First-principles data

Within HSE06 ΔSCF on r2SCAN geometries, a N-for-O substitution next to a Si-for-La substitution (NO–SiLa) in hexagonal La2O3 (charge 0, on the O site with 4 La at 2.37 to 2.45 Å, atom: O with 1 Si at 1.68 Å and 3 La at 2.64 to 2.73 Å, 1.7 Å from the defect) (remark: such values missed their lab check) is found to have an oxygen 1s core-electron binding energy minus its value at the same site in the defect-free lattice of 0.81 eV and an O 1s binding energy minus its site-averaged value in the defect-free lattice of 0.94 eV. Within LAK ΔSCF on r2SCAN geometries, an O atom (neighbours Zn at 1.95 Å (which has 4 O), Ga at 1.95 Å (5 O), Ga at 2.02 Å (5 O), Zn at 2.03 Å (4 O)) in amorphous InGaZnO_x (In/Ga/Zn molar ratio 1/2/1) (pristine, quenched model 8) (remark: not checked against measurements; a learned potential made the glass) is found to have an O 1s chemical shift in binding energy, referenced to the average of all O sites in the defect-free film of 0.74 eV.